Simulation summary

Task: estimate the HSE06 hybrid DFT result for interstitial H near the interface of Si3N4 on the polar faces of Al0.25Ga0.75N (0.1 Å into the amorphous Si3N4 from interface 2, the N face, (000-1), of Al0.25Ga0.75N against Si3N4, bonded to 1 N at charge +1, bonded to 1 Si at charge -1) (remark: one site in one model; a metastable level; the H stays a proton, with its electrons on the stack's own atoms; this method missed its lab check; includes rebonding).
Answer: vertical level above valence band of Al0.25Ga0.75N (charge -1 to 0) 0.95 eV, relaxation energy after the vertical transition (charge -1 to 0) 1.72 eV and mass-weighted displacement ΔQ between the charge states (0/-1) 3.2 amu^½ Å

Task: estimate the HSE06 hybrid DFT result for an Al vacancy near the interface of SiO2 on the polar faces of Al0.25Ga0.75N (5.8 Å into the Al0.25Ga0.75N from interface 1, the metal face, (0001), of Al0.25Ga0.75N against SiO2, at a site bonded to 4 N) (remark: one site in one model; a metastable level; the defect moves or rebonds away from this site; not converged with the cell's size; an unsure charge correction; this method missed its lab check; includes rebonding).
Answer: vertical level above valence band of Al0.25Ga0.75N (charge +3 to +2) 2.44 eV, relaxation energy after the vertical transition (charge +3 to +2) 1.10 eV, vertical level above valence band of Al0.25Ga0.75N (charge +2 to +3) 0.23 eV, relaxation energy after the vertical transition (charge +2 to +3) 1.11 eV and mass-weighted displacement ΔQ between the charge states (+3/+2) 4.7 amu^½ Å